AcFBrI (R3m), 2D sheet, 2 ML by rVV10 => CBM effective mass 0.52 m_e
SrPbSe2 (P4/mmm) by BLYP => computed band gap 1.06 eV
LaCu4In (F-43m) by PET-OMat-S (machine-learned potential) => Hill shear modulus 34.83 GPa, Hill-averaged Young's modulus 91.80 GPa, stiffness matrix element C11 117.4 GPa, stiffness matrix element C12 67.25 GPa, stiffness matrix element C44 43.40 GPa, ν_H 0.318
HfZr2Se3Te3 (P3m1) by optPBE-vdW => electronic density of states near the Fermi level (within about 0.4 eV) 0.261 states/eV per atom
Al2B3P4As (R3m), (11-20) slab, d_slab = 3.5 Å by HISS => ionization potential (IP) 6.06 eV
Ru3Co3Ni2Al4 (P2/m) by SevenNet-l3i5 (machine-learned potential) => minimum optical phonon frequency ω_min at the Γ point (imaginary modes negative) 75.01 cm⁻¹
Ca3Pd4Sn2 (C2/m), Ga_Sn center, substituted fraction x = 1/8 by r2SCAN+SOC => electronic density of states near the Fermi level (within about 0.4 eV) 0.425 states/eV per atom
Ba3SiCl2 (Immm), Se substituting for Cl, 1 in 10 by r2SCAN => cell length a 4.788 Å, lattice constant b 6.547 Å, c 14.00 Å, ⟨d_NN⟩ (dopant site, 6-fold coordination) 3.296 Å, per-atom volume change ΔV/V_0 0.187 %
In4Ga4S3Se5 (P3m1), neutral V_Ga center (next to 1 In and 3 S), 48-atom supercell, elemental reference states by r2SCAN+D3(BJ) => defect formation enthalpy ΔH_f 2.57 eV
y-Y2Si2O7, Sn_Y center, substituted fraction x = 1/8 by HSE06 => substitutional energy 7.69 eV
V2AgO6 (P-1), (110) surface, 9.9 Å film by PBEsol+U => ionization potential (IP) 6.60 eV
rock-salt SnSe, Mo_Sn center, substituted fraction x = 1/16 by SevenNet-0 (machine-learned potential) => substitutional energy 0.89 eV
Ag3SbO4 (P4122) by HSE06 => cell length a 7.185 Å, c 8.763 Å, crystal density 7.479 g/cm³, mean nearest-neighbour (NN) spacing 2.107 Å, mean Ag–neighbor distance (2 nearest neighbors) 2.319 Å
InHBr (C2/m), (001) slab, d_slab = 17.9 Å by HSE03 => ionization potential (IP) 5.38 eV
CsRbCd8P4Bi2 (C2/m) by optPBE-vdW => computed band gap 0.00 eV
ScFe4As2 (P42/mnm), (001) slab, d_slab = 9.3 Å by CHGNet 0.3.0 (machine-learned potential) => surface formation energy 0.93 J/m²
Ba5Co5O14 (P-3m1), F_O center (site 1 of 3), substituted fraction x = 1/14 by r2SCAN+rVV10 => total magnetic moment per cell 10 μ_B, largest single-site spin moment (m_max) 2.905 μ_B
InRhBr6 (C2), 2D sheet, 2 ML by rev-vdW-DF2 => computed band gap 1.63 eV
Y2Cu2Te (P-6m2), Ni_Cu center (site 2 of 2), substituted fraction x = 1/12 by PBEsol => electronic density of states near the Fermi level (within about 0.4 eV) 0.635 states/eV per atom
TiMo4S8Se2 (Cm) by r2SCAN => computed band gap 0.00 eV
RuPt3 (P4/mmm), (110) slab, d_slab = 9.7 Å by PET-MAD-S 1.6 (machine-learned potential) => surface formation energy 2.22 J/m²
Ag8AlGa5 (Pm) by PBEsol => electronic density of states near the Fermi level (within about 0.4 eV) 0.289 states/eV per atom, E_mix (ref. Ag4Al3 and Ag4Ga3, both R3m) 1.028 meV atom⁻¹
Co3Pt4Ni2, (100)-oriented slab, approximately 8 Å thick, indexed in the unit cell of the ordered structure by PBEsol+DMFT => maximum long-time d-shell magnetic moment in the paramagnetic phase 1.745 μ_B, max. instantaneous d moment 1.971 μ_B, quasiparticle mass enhancement 1/Z 3.560
Cu3SbSe4 (Pmn21), neutral V_Se center (site 2 of 3), periodic cell with 32 atoms by HSE06 => electronic density of states near the Fermi level (within about 0.4 eV) 0.096 states/eV per atom